Simulation summary

OH/H-terminated Si₀.₅Ge₀.₅(100) (Si-OH and Ge-H on every dimer, alternating from side to side along the row), reaction Mo(CO)6 → Mo(CO)5* + CO, in-plane cell area 1.22 nm² / ωB97M-V//r2SCAN+rVV10 (remark: r2SCAN+rVV10 missed its lab check on barriers; one random arrangement of the alloy) / activation barrier from the adsorbed state 1.34 eV / saddle-point energy relative to the isolated reactants 0.66 eV
a-Al₂O₃ (7.2 OH/nm²), reaction O-H* + MoCl5 → O-MoCl4* + HCl at a full inhibitor layer of trimethoxy(phenyl)silane (bound by SiPh(OMe)3 + H* → SiC8H11O2* + CH4O; 1.8 per nm²), lateral cell area 1.11 nm², under 10 Pa of gas / transition-state theory on HSE06-D3(BJ)//r2SCAN+rVV10 (remark: not checked against measurements; one patch of a glass that a learned potential made; the slab has a lower form; with estimated vibrations) / log10 of the forward rate constant from the adsorbed state (s⁻¹) at 400 °C 4.7
amorphous MoO₃, OH coverage 4.1 nm⁻² (native MoOx model), reaction [C4H10O3P]* + Ru(tmm)(CO)3 → [C4H10O3P]Ru(tmm)(CO)2* + CO (Ru(tmm)(CO)3 = tricarbonyl(trimethylenemethane)ruthenium) at a full inhibitor layer of butylphosphonic acid (bound by BuPO3H2 + OH* → PC4H10O3* + H2O; 3.4 per nm²), in-plane cell area 1.46 nm² / r2SCAN+rVV10 (remark: not checked against measurements; an unconfirmed saddle; one patch of a glass that a learned potential made) / saddle-point energy relative to the isolated reactants 1.47 eV / activation barrier from the adsorbed state 2.01 eV
a-HfO₂ (6.7 OH/nm²), reaction O-H* + HfCpCl3 → O-HfCl3* + CpH (HfCpCl3 = trichloro(cyclopentadienyl)hafnium) at a full inhibitor layer of acetic acid (bound by AcOH + OH* → C2H3O2* + H2O; 6.7 per nm²), less one molecule per cell,, in-plane cell area 1.19 nm² / r2SCAN+rVV10 (remark: not checked against measurements; a lower path may exist; a surface atom is drawn up, over an unknown barrier; an unconfirmed saddle; one patch of a glass that a learned potential made; the top may be a constrained point on the way into the layer) / saddle-point energy relative to the isolated reactants 0.79 eV / activation barrier from the adsorbed state 1.93 eV / ΔETS, inhibited minus uninhibited surface, each at its best site 2.03 eV
clean (100) surface of TiN, H2 adsorbed on a full inhibitor layer of ethanethiol (bound by EtSH → C2H5S* + ½ H2; 5.0 per nm²), in-plane cell area 1.78 nm² / r2SCAN+rVV10 (remark: this method missed its lab check on layers' densities and losses) / adsorption energy for molecular (undissociated) adsorption, negative if favourable -0.10 eV
Cu (111), bare, reaction C8H17S* + H2O → OctSH + OH* at a full inhibitor layer of 1-octanethiol (bound by OctSH → C8H17S* + ½ H2; 6.1 per nm²), lateral cell area 1.48 nm², under 10 Pa of gas / transition-state theory on optB88-vdW//r2SCAN+rVV10 (remark: r2SCAN+rVV10 missed its lab check on layers' densities and losses; a higher saddle may lie on the way; a lower path may exist) / log10 of the reverse rate constant in s⁻¹ at 250 °C 10.6 / log10 of the reaction probability at 250 °C -20.3
amorphous Si3N4 with 4.3 NH2 and 4.3 NH per nm², carrying the product of RuCpEt(CO)2 → RuC9H10O2* (with new covalent bonds), H2 adsorbed, in-plane cell area 1.16 nm² / rev-vdW-DF2//r2SCAN+rVV10 (remark: not checked against measurements; one patch of a glass that a learned potential made; the reference surface relaxed to a lower form; the slab has a lower form) / adsorption energy for molecular (undissociated) adsorption, negative if favourable -0.08 eV
Ru (0001), bare, (cyclopentadienyl)tris(dimethylamido)hafnium adsorbed on a full inhibitor layer of butyl(dimethylamino)dimethylsilane (bound by SiMe2(nBu)(NMe2) → SiC8H20N* + ½ H2; 1.9 per nm²), in-plane cell area 1.57 nm² / r2SCAN+rVV10 / shortest distance from the molecule's C to an inhibitor's H 2.65 angstrom / precursor Hf height relative to the top of the undisturbed layer (highest heavy atom) 0.9 angstrom / q_Bader of the adsorbed molecule 0.00 e